Relaxed structures from a DFT study of B on Ga's site at the Sb core of the 90° Shockley partial in GaSb (F-43m)

They can include metastable forms and reference structures, such as a clean host or a free molecule. Learned potentials proposed many of the starting structures, and made any amorphous part.

The host after the guest has left (288 Ga and 288 Sb atoms), relaxed in r2SCAN:
576
Lattice="21.2393 -21.3152 0.0118 23.7565 21.3152 -0.032 0 0 17.3492" pbc="T T T"
Sb 22.11 -18.213 0.009
Ga 24.586 -17.312 0.009
Sb 24.477 -14.653 0.004
Sb 11.874 -11.127 0.008
Sb 19.429 -11.107 0.002
Ga 21.939 -10.219 -0.001
Sb 21.98 -7.557 0.002
Ga 24.487 -6.662 -0.002
Ga 31.923 -6.706 0.002
Ga 9.314 -6.627 0.009
Sb 31.99 -4.065 0.014
Sb 39.228 -4.125 -0.012
Sb 9.225 -3.957 0.012
Sb 24.61 -4.003 0.002
Ga 4.162 -3.105 0.011
Ga 19.658 -3.121 -0.002
Ga 27.117 -3.098 -0.006
Sb 20.01 -0.471 -0.002
Sb 27.401 -0.445 -0.005
Ga 1.252 0.446 0.033
Sb 38.293 2.994 -0.022
Sb 22.851 3.095 -0.006
Sb 30.388 3.092 -0.001
Sb 15.52 3.228 -0.005
Ga 32.99 3.917 0.037
Ga 17.999 4.045 -0.005
Ga 25.375 4.002 -0.003
Sb 33.061 6.606 0.014
Sb 18.072 6.678 -0.004
Sb 25.502 6.662 -0.007
Ga 28.023 7.549 -0.002
Ga 35.604 7.481 -0.021
Ga 20.558 7.554 -0.011
Sb 20.584 10.202 -0.011
Sb 28.066 10.214 -0.01
Ga 15.617 11.037 0.01
Ga 23.071 11.099 -0.017
Ga 30.584 11.098 0
Sb 15.592 13.668 0.04
Sb 23.035 13.756 -0.022
Sb 30.563 13.77 -0.014
Ga 18.065 14.559 -0.019
Ga 25.527 14.651 -0.022
Sb 25.423 17.31 -0.027
Ga 20.416 18.164 -0.029
Ga 34.48 -3.239 0.08
Sb 3.79 -0.447 0.097
Ga 8.602 0.432 0.074
Sb 34.901 -0.642 0.242
Ga 14.952 0.666 0.333
Ga 12.661 0.659 1.336
Sb 13.235 -3.869 2
Sb 37.553 -0.596 1.987
Sb 11.873 3.15 2.022
Sb 28.184 -14.616 2.149
Sb 30.63 -11.09 2.139
Ga 13.177 -6.563 2.088
Ga 38.032 -3.183 2.142
Ga 15.862 -3.056 2.14
Sb 31.062 -0.488 2.108
Ga 42.523 0.452 2.121
Ga 36.903 3.813 2.144
Ga 7.029 4.059 2.118
Ga 14.287 4.14 2.128
Sb 36.869 6.533 2.142
Ga 9.416 7.595 2.096
Ga 21.777 14.627 2.147
Sb 21.671 17.28 2.138
Ga 24.137 18.188 2.139
Sb 23.792 20.847 2.148
Sb 18.356 -18.213 2.16
Ga 20.847 -17.308 2.171
Sb 20.732 -14.652 2.168
Ga 15.635 -13.821 2.169
Ga 23.225 -13.764 2.167
Sb 15.642 -11.127 2.162
Sb 23.191 -11.106 2.165
Ga 33.134 -10.274 2.151
Ga 10.624 -10.18 2.18
Ga 18.163 -10.224 2.174
Ga 25.682 -10.205 2.167
Sb 25.715 -7.553 2.166
Sb 33.128 -7.648 2.152
Sb 10.641 -7.477 2.171
Sb 18.209 -7.548 2.181
Ga 35.601 -6.77 2.229
Ga 20.736 -6.67 2.174
Ga 28.211 -6.671 2.156
Sb 5.467 -3.967 2.188
Sb 20.866 -4.005 2.184
Sb 28.31 -4.017 2.157
Ga 23.392 -3.104 2.172
Ga 30.805 -3.143 2.168
Ga 7.977 -3.025 2.224
Sb 16.411 -0.436 2.24
Sb 23.677 -0.449 2.185
Ga 18.905 0.434 2.202
Ga 5.093 0.459 2.248
Ga 26.2 0.467 2.161
Sb 34.262 2.958 2.211
Sb 4.591 3.103 2.167
Sb 19.15 3.09 2.167
Sb 26.606 3.109 2.17
Ga 21.646 3.989 2.167
Ga 29.17 3.987 2.182
Sb 21.768 6.647 2.16
Sb 29.279 6.657 2.171
Sb 14.35 6.753 2.162
Ga 16.851 7.548 2.165
Ga 31.827 7.51 2.196
Ga 24.266 7.553 2.161
Sb 16.861 10.18 2.173
Sb 24.312 10.215 2.156
Sb 31.864 10.204 2.17
Ga 19.342 11.071 2.16
Ga 26.816 11.113 2.158
Sb 19.305 13.715 2.157
Sb 26.797 13.778 2.152
Ga 29.306 14.681 2.158
Sb 35.587 -4.14 2.283
Ga 33.597 0.332 2.344
Sb 7.681 -0.359 2.41
Sb 12.672 -0.382 3.867
Ga 12.082 -2.982 4.221
Ga 38.76 0.427 4.155
Ga 10.671 4.106 4.222
Sb 22.109 -18.207 4.342
Ga 24.588 -17.308 4.345
Sb 16.96 -14.663 4.334
Sb 24.469 -14.656 4.338
Ga 19.467 -13.771 4.337
Ga 26.949 -13.767 4.332
Sb 11.88 -11.124 4.343
Sb 19.441 -11.107 4.336
Sb 26.903 -11.119 4.331
Ga 14.39 -10.176 4.321
Ga 21.947 -10.221 4.335
Ga 29.388 -10.248 4.315
Sb 21.99 -7.56 4.336
Sb 29.388 -7.615 4.323
Sb 14.413 -7.479 4.297
Ga 31.889 -6.836 4.319
Ga 24.493 -6.66 4.333
Ga 16.958 -6.621 4.348
Ga 9.397 -6.509 4.349
Sb 31.897 -4.221 4.312
Sb 39.228 -4.068 4.323
Sb 24.619 -4.003 4.334
Ga 4.13 -3.114 4.343
Ga 27.125 -3.107 4.326
Sb 3.763 -0.455 4.348
Sb 27.396 -0.453 4.322
Sb 41.314 -0.471 4.265
Ga 29.9 0.426 4.27
Ga 1.25 0.456 4.326
Sb 15.435 3.098 4.275
Sb 22.859 3.097 4.339
Sb 30.43 3.054 4.347
Sb 38.314 3.066 4.302
Sb 8.199 3.227 4.321
Ga 17.925 3.969 4.327
Ga 25.381 4.007 4.337
Ga 40.823 3.989 4.297
Sb 18.041 6.623 4.33
Sb 10.652 6.738 4.251
Sb 25.512 6.672 4.33
Ga 20.53 7.519 4.326
Ga 35.623 7.485 4.318
Ga 13.129 7.6 4.33
Ga 28.034 7.57 4.331
Sb 13.121 10.224 4.331
Sb 20.571 10.172 4.322
Sb 28.09 10.242 4.324
Ga 15.625 11.039 4.341
Ga 23.056 11.086 4.323
Ga 30.614 11.147 4.327
Sb 23.025 13.744 4.316
Sb 30.627 13.836 4.319
Ga 18.065 14.601 4.323
Ga 25.514 14.64 4.316
Sb 25.402 17.299 4.31
Ga 20.429 18.19 4.301
Sb 17.05 -3.946 4.361
Sb 9.422 -3.795 4.353
Ga 19.624 -3.098 4.352
Sb 19.971 -0.448 4.436
Ga 15.155 0.424 4.391
Ga 22.512 0.447 4.39
Ga 33.066 3.856 4.404
Sb 33.089 6.566 4.373
Sb 15.608 13.666 4.359
Ga 34.321 -3.288 4.461
Ga 8.792 0.661 4.678
Sb 33.845 -0.689 4.896
Ga 11.074 0.648 5.688
Sb 31.235 -0.654 6.272
Sb 37.739 -0.496 6.387
Ga 42.531 0.452 6.442
Sb 11.821 3.139 6.371
Ga 9.423 7.579 6.439
Sb 18.349 -18.213 6.51
Ga 20.843 -17.314 6.515
Sb 20.729 -14.655 6.512
Sb 28.179 -14.609 6.518
Ga 15.693 -13.761 6.503
Ga 23.224 -13.77 6.511
Sb 15.67 -11.086 6.488
Sb 23.187 -11.111 6.508
Sb 30.631 -11.098 6.482
Ga 10.627 -10.182 6.512
Ga 18.189 -10.207 6.504
Ga 25.678 -10.216 6.498
Ga 33.122 -10.243 6.512
Sb 25.707 -7.564 6.503
Sb 33.118 -7.617 6.516
Sb 10.64 -7.482 6.514
Sb 18.232 -7.542 6.5
Ga 35.614 -6.801 6.538
Ga 20.757 -6.665 6.505
Ga 28.203 -6.698 6.497
Ga 13.174 -6.565 6.487
Sb 28.282 -4.052 6.499
Sb 5.441 -3.995 6.503
Sb 20.89 -4.005 6.504
Sb 13.223 -3.87 6.475
Ga 30.779 -3.251 6.469
Ga 37.981 -3.164 6.472
Ga 23.419 -3.105 6.509
Ga 7.94 -3.049 6.501
Sb 23.766 -0.457 6.526
Ga 26.284 0.466 6.519
Sb 4.583 3.118 6.507
Sb 19.12 3.081 6.505
Sb 26.622 3.115 6.503
Ga 14.305 4.006 6.46
Ga 21.629 3.977 6.499
Ga 29.177 3.993 6.49
Ga 37.035 3.961 6.504
Ga 7.035 4.07 6.517
Sb 21.759 6.639 6.497
Sb 36.943 6.636 6.489
Sb 14.328 6.657 6.481
Sb 29.283 6.663 6.497
Ga 16.822 7.514 6.494
Ga 24.259 7.545 6.494
Ga 31.824 7.531 6.509
Sb 16.851 10.154 6.501
Sb 24.307 10.206 6.491
Sb 31.863 10.217 6.495
Ga 19.334 11.053 6.486
Ga 26.811 11.101 6.489
Sb 19.311 13.7 6.475
Sb 26.786 13.764 6.484
Ga 21.778 14.635 6.482
Ga 29.291 14.659 6.479
Sb 21.676 17.293 6.474
Ga 24.146 18.201 6.48
Sb 23.832 20.866 6.477
Sb 35.583 -4.175 6.579
Ga 15.816 -3.018 6.553
Sb 7.343 -0.432 6.607
Ga 18.668 0.439 6.593
Ga 4.863 0.456 6.553
Sb 34.515 3.032 6.58
Sb 16.068 -0.356 6.739
Ga 35.278 0.449 6.796
Sb 11.069 -0.414 8.199
Ga 11.727 -3.01 8.548
Sb 14.449 -7.523 8.635
Sb 39.227 -4.106 8.617
Sb 27.597 -0.456 8.617
Sb 41.392 -0.476 8.63
Ga 30.209 0.44 8.6
Ga 38.887 0.394 8.582
Sb 30.481 3.094 8.632
Ga 10.685 4.088 8.556
Sb 10.642 6.718 8.608
Ga 13.128 7.564 8.646
Ga 18.07 14.569 8.635
Sb 25.424 17.314 8.649
Ga 20.421 18.175 8.64
Sb 22.106 -18.209 8.69
Ga 24.584 -17.31 8.688
Sb 16.96 -14.655 8.68
Sb 24.477 -14.651 8.681
Ga 19.466 -13.762 8.684
Ga 26.945 -13.715 8.675
Sb 11.884 -11.109 8.686
Sb 19.44 -11.096 8.68
Sb 26.917 -11.073 8.672
Ga 14.405 -10.205 8.663
Ga 21.948 -10.211 8.678
Ga 29.411 -10.202 8.652
Sb 29.436 -7.557 8.667
Sb 21.992 -7.548 8.68
Ga 16.986 -6.654 8.673
Ga 24.502 -6.655 8.677
Ga 31.93 -6.694 8.684
Ga 9.315 -6.626 8.683
Sb 9.225 -3.957 8.687
Sb 17.113 -3.99 8.669
Sb 24.636 -3.993 8.68
Sb 31.985 -4.047 8.682
Ga 4.163 -3.102 8.687
Ga 19.666 -3.116 8.678
Ga 27.154 -3.095 8.676
Sb 20.022 -0.467 8.68
Ga 8.601 0.433 8.749
Ga 22.542 0.445 8.672
Ga 1.253 0.451 8.715
Sb 38.331 3.033 8.671
Sb 8.262 3.113 8.655
Sb 22.854 3.096 8.668
Sb 15.516 3.228 8.67
Ga 33.086 3.906 8.697
Ga 17.994 4.048 8.67
Ga 25.377 4.003 8.664
Ga 40.823 3.993 8.662
Sb 33.097 6.602 8.666
Sb 18.069 6.681 8.668
Sb 25.502 6.663 8.664
Ga 28.023 7.548 8.661
Ga 35.631 7.506 8.659
Ga 20.554 7.556 8.662
Sb 13.121 10.195 8.656
Sb 20.584 10.202 8.658
Sb 28.068 10.214 8.66
Ga 15.622 11.022 8.669
Ga 23.07 11.103 8.657
Ga 30.584 11.103 8.661
Sb 15.606 13.65 8.686
Sb 23.036 13.759 8.652
Sb 30.563 13.774 8.654
Ga 25.527 14.655 8.654
Ga 34.495 -3.274 8.801
Sb 3.791 -0.444 8.774
Ga 14.945 0.667 9.009
Sb 35.01 -0.686 9.199
Ga 12.657 0.659 10.012
Sb 37.602 -0.678 10.63
Sb 13.235 -3.867 10.676
Sb 11.87 3.15 10.697
Sb 28.183 -14.615 10.826
Ga 23.227 -13.76 10.847
Sb 15.648 -11.121 10.841
Sb 23.198 -11.101 10.844
Sb 30.625 -11.088 10.819
Ga 33.121 -10.262 10.837
Ga 25.689 -10.197 10.845
Sb 33.115 -7.633 10.848
Sb 10.641 -7.474 10.847
Sb 25.731 -7.543 10.845
Ga 28.228 -6.655 10.838
Ga 13.178 -6.56 10.766
Sb 28.346 -3.999 10.846
Ga 38.018 -3.289 10.802
Ga 15.862 -3.054 10.815
Ga 23.416 -3.098 10.848
Sb 23.76 -0.448 10.837
Ga 42.517 0.449 10.824
Ga 26.327 0.451 10.797
Sb 4.59 3.103 10.844
Sb 19.149 3.095 10.839
Sb 26.631 3.106 10.819
Ga 36.917 3.825 10.84
Ga 21.645 3.993 10.838
Ga 29.193 3.973 10.817
Ga 7.028 4.06 10.795
Ga 14.285 4.14 10.803
Sb 36.88 6.544 10.825
Sb 29.289 6.65 10.819
Sb 21.767 6.65 10.832
Sb 14.349 6.752 10.837
Ga 16.85 7.547 10.838
Ga 31.829 7.526 10.834
Ga 9.413 7.596 10.774
Ga 24.266 7.555 10.832
Sb 16.861 10.178 10.842
Sb 24.312 10.216 10.829
Sb 31.864 10.215 10.826
Ga 19.341 11.07 10.826
Ga 26.817 11.112 10.828
Sb 19.305 13.713 10.815
Sb 26.797 13.777 10.825
Ga 21.776 14.628 10.82
Ga 29.306 14.679 10.83
Sb 21.668 17.281 10.809
Ga 24.134 18.189 10.813
Sb 23.787 20.849 10.829
Sb 18.358 -18.215 10.86
Ga 20.848 -17.307 10.86
Sb 20.733 -14.651 10.852
Ga 15.643 -13.814 10.85
Ga 10.627 -10.175 10.857
Ga 18.169 -10.219 10.851
Sb 18.217 -7.543 10.858
Ga 35.616 -6.861 10.887
Ga 20.746 -6.664 10.851
Sb 5.467 -3.968 10.863
Sb 20.883 -3.998 10.859
Ga 30.851 -3.126 10.868
Ga 7.976 -3.026 10.898
Sb 31.209 -0.479 10.871
Sb 16.409 -0.435 10.913
Ga 18.901 0.438 10.873
Ga 5.092 0.459 10.925
Sb 34.272 3.027 10.923
Sb 35.6 -4.255 10.959
Sb 7.68 -0.36 11.085
Ga 33.702 0.421 11.199
Sb 12.671 -0.382 12.542
Ga 12.08 -2.982 12.896
Sb 41.263 -0.485 12.945
Sb 15.437 3.098 12.948
Ga 10.671 4.104 12.897
Sb 10.651 6.735 12.926
Sb 22.117 -18.207 13.023
Ga 24.594 -17.302 13.023
Sb 16.938 -14.693 13.016
Sb 24.476 -14.648 13.015
Ga 19.448 -13.786 13.018
Ga 26.957 -13.75 13.009
Sb 11.881 -11.125 13.021
Sb 19.434 -11.118 13.013
Sb 26.92 -11.097 13.008
Ga 14.388 -10.178 12.999
Ga 21.944 -10.225 13.012
Ga 29.405 -10.207 12.994
Sb 21.995 -7.561 13.012
Sb 29.427 -7.564 13.007
Sb 14.413 -7.48 12.973
Ga 24.5 -6.654 13.011
Ga 31.922 -6.716 13.017
Ga 16.957 -6.621 13.023
Ga 9.396 -6.509 13.024
Sb 31.989 -4.077 13.036
Sb 39.241 -4.108 12.991
Sb 24.639 -3.997 13.012
Sb 17.052 -3.946 13.033
Sb 9.42 -3.795 13.028
Ga 4.127 -3.119 13.019
Ga 19.626 -3.096 13.02
Ga 27.151 -3.094 13.014
Sb 3.762 -0.458 13.024
Sb 27.464 -0.443 13.005
Ga 38.657 0.325 12.969
Ga 22.535 0.445 13.027
Ga 1.249 0.453 13.006
Ga 29.986 0.464 13.012
Sb 38.263 2.991 13.001
Sb 22.867 3.097 13.001
Sb 30.408 3.103 13.015
Sb 8.2 3.225 12.996
Ga 17.926 3.975 13.002
Ga 25.393 4 12.993
Ga 40.776 3.952 12.991
Sb 18.04 6.629 13.007
Sb 33.064 6.637 13.027
Sb 25.517 6.666 12.994
Ga 20.531 7.524 13
Ga 35.617 7.484 12.999
Ga 13.128 7.597 13.004
Ga 28.04 7.56 12.99
Sb 13.121 10.22 13.005
Sb 20.568 10.177 12.996
Sb 28.091 10.234 12.991
Ga 15.63 11.018 13.02
Ga 23.055 11.085 12.997
Ga 30.614 11.143 12.995
Sb 15.615 13.637 13.042
Sb 23.021 13.743 12.991
Sb 30.627 13.832 12.991
Ga 18.071 14.572 12.99
Ga 25.512 14.638 12.99
Sb 25.397 17.296 12.985
Ga 20.427 18.185 12.975
Ga 34.461 -3.216 13.119
Sb 19.986 -0.447 13.091
Ga 15.154 0.424 13.064
Ga 32.995 3.963 13.07
Sb 34.975 -0.641 13.272
Ga 8.793 0.659 13.353
Ga 11.074 0.647 14.364
Sb 11.823 3.138 15.045
Sb 13.223 -3.87 15.149
Ga 42.506 0.428 15.115
Ga 14.308 4.003 15.134
Ga 9.422 7.579 15.113
Sb 18.341 -18.231 15.184
Ga 20.836 -17.321 15.189
Sb 20.726 -14.66 15.187
Sb 28.18 -14.609 15.192
Ga 15.628 -13.826 15.177
Ga 23.223 -13.768 15.185
Sb 15.642 -11.133 15.162
Sb 23.192 -11.106 15.182
Sb 30.63 -11.099 15.155
Ga 10.624 -10.183 15.188
Ga 18.164 -10.236 15.177
Ga 25.684 -10.201 15.173
Ga 33.117 -10.245 15.181
Sb 18.219 -7.563 15.173
Sb 33.117 -7.62 15.187
Sb 10.639 -7.482 15.189
Sb 25.723 -7.546 15.179
Ga 35.614 -6.826 15.22
Ga 20.744 -6.677 15.176
Ga 28.221 -6.655 15.175
Ga 13.172 -6.566 15.161
Sb 5.44 -4.001 15.177
Sb 20.88 -4.015 15.173
Sb 28.334 -4.001 15.187
Ga 38.036 -3.227 15.164
Ga 7.938 -3.052 15.176
Ga 23.408 -3.111 15.174
Ga 30.835 -3.12 15.196
Ga 15.816 -3.017 15.225
Sb 37.566 -0.638 15.168
Sb 23.742 -0.459 15.18
Sb 31.159 -0.477 15.19
Ga 4.864 0.454 15.226
Ga 26.249 0.47 15.163
Sb 34.238 2.977 15.227
Sb 4.588 3.116 15.181
Sb 19.126 3.082 15.175
Sb 26.605 3.116 15.174
Ga 36.877 3.796 15.179
Ga 21.637 3.976 15.167
Ga 29.153 4.009 15.178
Ga 7.038 4.069 15.191
Sb 36.868 6.522 15.164
Sb 21.762 6.639 15.168
Sb 14.331 6.653 15.153
Sb 29.272 6.674 15.173
Ga 16.823 7.516 15.176
Ga 24.266 7.539 15.164
Ga 31.81 7.547 15.194
Sb 16.85 10.157 15.191
Sb 24.308 10.201 15.163
Sb 31.856 10.228 15.175
Ga 19.334 11.053 15.166
Ga 26.814 11.093 15.161
Sb 19.305 13.697 15.16
Sb 26.785 13.758 15.157
Ga 21.773 14.63 15.159
Ga 29.291 14.652 15.155
Sb 21.669 17.287 15.15
Ga 24.139 18.198 15.156
Sb 23.818 20.861 15.151
Sb 35.615 -4.218 15.257
Sb 7.344 -0.434 15.282
Ga 18.676 0.44 15.254
Sb 16.073 -0.355 15.407
Ga 33.713 0.325 15.36
Sb 11.071 -0.415 16.874
Ga 11.727 -3.011 17.222
Ga 10.687 4.087 17.23
Sb 16.941 -14.673 17.347
Ga 26.944 -13.717 17.347
Sb 26.915 -11.075 17.345
Ga 14.393 -10.219 17.333
Ga 29.408 -10.206 17.324
Sb 29.43 -7.562 17.339
Sb 14.443 -7.534 17.306
Ga 16.979 -6.662 17.344
Sb 17.107 -3.996 17.34
Sb 41.361 -0.493 17.3
Ga 22.523 0.446 17.334
Ga 38.845 0.359 17.269
Ga 29.914 0.46 17.298
Sb 8.264 3.112 17.33
Ga 40.786 3.977 17.317
Sb 10.643 6.716 17.28
Ga 13.131 7.558 17.317
Sb 13.125 10.187 17.32
Ga 19.451 -13.773 17.353
